CoFe (No. 65), +4.5% uniaxial deformation along [100]; PBE; DOS near EF (about ±0.2 eV): 0.909 states/eV per atom; Fermi velocity averaged over the Fermi surface: 3.644 10⁵ m/s; spin polarisation near the Fermi level: -64.43 %; max. atomic spin moment ms: 2.590 μB [measured: unstrained CoFe (Pm-3m): ordered moment = 2.9 μB (for Fe)]